According to r²SCAN, Sc₄GeAs₂P [P2/m] has a Sc 3d PDOS per atom integrated over occupied states of 1.8, a centre of gravity of the occupied Sc 3d states with respect to the Fermi energy of -1.98 eV, a Ge 4s PDOS per atom integrated over occupied states of 1.5, a centre of gravity of the occupied Ge 4s states with respect to the Fermi energy of -7.89 eV, a Ge 4p PDOS per atom integrated over occupied states of 3.2 and a centre of gravity of the occupied Ge 4p states with respect to the Fermi energy of -1.42 eV. According to r²SCAN, Sr₃IrC₄ [C2/m] has a Sr 4d partial density of states at the Fermi level per eV per Sr atom of 0.35, an Ir 5d partial density of states at the Fermi level per eV per Ir atom of 0.15 and a C 2p partial density of states at the Fermi level per eV per C atom of 0.20. According to r²SCAN, SrWON2 [P1] has an elastic tensor component C45 of 1.4 GPa, an elastic tensor component C46 of -3.0 GPa and an elastic tensor component C56 of -16.3 GPa. According to r2SCAN+rVV10, C₁₀H₁₄CdN₄O₄ [P-1] has a ⟨V_Bader⟩(Cd) of 14.7 Å^3, a ⟨V_Bader⟩(C) of 9.7 Å^3, a ⟨V_Bader⟩(O) of 15.8 Å^3, a ⟨V_Bader⟩(N) of 12.2 Å^3 and a ⟨V_Bader⟩(H) of 5.9 Å^3.